Calculated properties

DFT-PBE gives InGaAl2As2Sb2 in Fmm2 a mean interatomic distance between indium and its 4 nearest neighbouring atoms of 2.756 Å.

DFT-PBE predicts that InGa2Al2Sb5 in Cm has a mean interatomic distance between indium and its 4 nearest neighbouring atoms of 2.841 Å and a mean interatomic distance between gallium and its 4 nearest neighbouring atoms of 2.702 Å.